Calculated properties

r²SCAN+rVV10 predicts that the reaction Zn-O-H* + SiH(NMe2)3 → Zn-O-SiH(NMe2)2* + HNMe2 (next cycle's ligand exchange; following O-H* + ZnMe2 → O-ZnMe* + CH4 and then O-ZnMe* + H2O → O-Zn(OH)* + CH4; the grafted Zn is bonded to one O and one OH of the surface) on (101) surface of α-cristobalite SiO2 with 4.9 Q³ silanols per nm² (A_cell = 1.63 nm²) (remark: the reference surface relaxed to a lower form; charges from the smooth valence density) has a transition-state Bader charge of the reacting oxygen atom of -1.31 e, a transition-state Bader charge of the reacting hydrogen atom of 0.52 e, a transition-state Bader charge of the reacting silicon atom of 2.93 e and a transition-state Bader charge of the reacting nitrogen atom of -1.41 e.
r²SCAN+rVV10 gives the reaction O-H* + O-SnMe3* → (O)2SnMe2* + CH4 (later ligand exchange; following O-H* + SnMe4 → O-SnMe3* + CH4; the grafted Sn is bonded to one O of the surface) on hydroxylated rutile SnO2(110) with 4.7 terminal OH and 4.7 bridging OH per nm² (in-plane supercell area 1.29 nm²) (remark: sensitive to the slab's thickness) a transition-state Bader charge of the reacting O atom of -1.27 e, a transition-state Bader charge of the reacting H atom of 0.50 e, a transition-state Bader charge of the reacting Sn atom of 1.96 e and a transition-state Bader charge of the reacting C atom of -0.46 e.
r²SCAN+rVV10 gives the reaction H2O → OH* + H* (dissociative adsorption) on bare Ni(111) surface (in-plane supercell area 0.83 nm²) a transition-state Bader charge of the reacting O atom of -1.04 e and a transition-state Bader charge of the reacting H atom of 0.02 e.